| Formula | System | Method | Remark | Result |
|---|---|---|---|---|
| gas-phase dissociative electron attachment e⁻ + BCl(OtBu) → BCl + OtBu⁻ | - | r²SCAN-D4//ωB97X-D3(BJ) | not checked against measurements | thermochemical threshold energy at 0 K 2.73 eV |
| Al3 cluster on freestanding monolayer MoS2 with one in 16 top S atoms missing | best structure from the search, no reaction with the substrate | DFT (PBEsol) | the same calculation in r2SCAN+rVV10 missed its lab check; each separated part has a vacancy of its own; a much lower form may have been missed; a cluster changed between flat and heaped in this method; the flat form isn't level | binding energy per atom against isolated adatoms (positive if bound) 0.17 eV; energy to detach one atom as an isolated adatom -0.09 eV |
| displacement of 2 H2O from aqueous [Cu(C3H2O4)(H2O)3] by C3H2O4²⁻ to form [Cu(C3H2O4)2(H2O)]²⁻ | ligand, in any protonation state: malonate | ωB97M-V/C-PCM//B3LYP-D4 with no outer waters | the same calculation in ωB97M-V/SMD missed its lab check | log10 of the binding constant at 25 °C 17.5 |
| initially bare TiN(100), after adsorbing 11.2 H per nm² | 0.71 nm² cell | r²SCAN+rVV10 | a rebuilt layer, which a real surface needn't reach; from a provisional projection | mean H-N ICOHP (added H bonded to 1 N) -8.92 eV; mean H-N bond order ICOBI (added H bonded to 1 N) 0.86 |